Calculated properties

At the GGA-PBEsol level, the symmetric Σ13 (320) [001] tilt boundary in face-centered cubic silver (remark: not checked against measurements) shows a work of separation of 1.91 J/m2.

At the CCSD(T)//ωB97X-D3(BJ) level, the gas-phase dissociative electron attachment e⁻ + IrHCl2 → IrCl2⁻ + H (remark: not checked against measurements) shows a thermochemical threshold at 0 K of -0.32 eV.